PBEsol run on BaBi2Sc2S7 [R32] finished: hole mass (harmonic mean over directions) = 3.880 m_e